Crystal & Functional & Remark & Rate constant kex(25 °C) per path for exchange with a surface atom [s⁻¹] & Rate constant kex(100 °C) per path for exchange with a surface atom [s⁻¹] & Rate constant kex(250 °C) per path for exchange with a surface atom [s⁻¹] & Rate constant kex(400 °C) per path for exchange with a surface atom [s⁻¹] \\
\hline
single Mo adatom on Cu(100) covered by one pseudomorphic Zn layer & transition-state theory on PBEsol with r²SCAN+rVV10's prefactor & not checked against measurements; the adatom is metastable, as it's lower once it enters or rearranges the surface; the adatom is partly embedded, or the surface buckles under it; probably depends on the cell's size; the added element's arrangement is assumed; the prefactor is assumed, and may be tenfold off & 2200 & 140000 & 1.6e+07 & 2.3e+08 \\